{"formula": "CuAl8", "sg": "I4/mmm", "xc": "HISS", "average volume per atom [Å³ per atom]": 15.6}
{"formula": "phenanthrene (C14H10)", "case": "pressure: 2 GPa", "xc": "non-SCC DFTB+LJ (tight binding)", "remark": "doubtful", "effective mass of electrons [m_e]": 8.99}
{"formula": "Zr4InCdC2", "sg": "P-6m2", "xc": "PBEsol", "electronic DOS in a window of about ±0.2 eV centered on the Fermi energy [states/eV per atom]": 0.585}
{"formula": "ordered Ti0.5Zr0.5N", "sg": "C2/m", "xc": "LDA", "electronic DOS in a window of about ±0.4 eV centered on the Fermi energy [states/eV per atom]": 0.368}
{"formula": "Ba3HfTi2O9", "sg": "Amm2", "case": "-2.25% biaxial strain in (010), no Poisson relaxation", "xc": "r2SCAN", "hole conductivity effective mass (directional harmonic mean) [m_e]": 1.274, "average in-plane stress (tensile positive) [GPa]": -9.498}
{"formula": "CsCl-type ScRh", "xc": "r2SCAN", "optical reflectivity at a wavelength of 589 nm [%]": 54.35, "extinction coefficient k at 589 nm": 2.733, "optical constant n at 193 nm": 1.106}
{"formula": "ordered AlAs0.8Sb0.2", "sg": "I-4", "xc": "MS2", "remark": "doubtful: it includes the strain energy of another functional's geometry", "E_f [eV per atom]": -0.51}
{"formula": "C6Al2Cl10N2Se4", "sg": "P-1", "xc": "r²SCAN+rVV10", "remark": "doubtful", "hole conductivity effective mass (directional harmonic mean) [m_e]": 4.489}
{"formula": "ZrSnPt3Se10", "sg": "P3m1", "case": "+1.6% biaxial strain in (0001), no Poisson relaxation", "xc": "HSE06+D3(BJ)", "calculated band-gap energy [eV]": 0.00}
{"formula": "Li8Cu", "sg": "I4/mmm", "case": "-1% biaxial strain in the (100) plane", "xc": "r2SCAN", "ρ [g/cm3]": 1.253, "mean NN distance [Å]": 2.758, "min. Cu–1NN distance [Å]": 2.790}
{"formula": "Re3FePdNi3", "sg": "P4mm", "xc": "HSE06", "electronic DOS in a window of about ±0.2 eV centered on the Fermi energy [states/eV per atom]": 0.441, "degree of spin polarisation around EF [%]": -12.24, "maximum local spin moment [Bohr magnetons]": 3.405}
{"formula": "Sn3Ge2Si", "sg": "P3m1", "case": "+1.5% biaxial strain in (0001), no Poisson relaxation", "xc": "PBEsol", "electronic DOS in a window of about ±0.4 eV centered on the Fermi energy [states/eV per atom]": 0.157, "E(ε) − E(0) [meV/atom]": 4.372, "average in-plane stress (tensile positive) [GPa]": 1.701}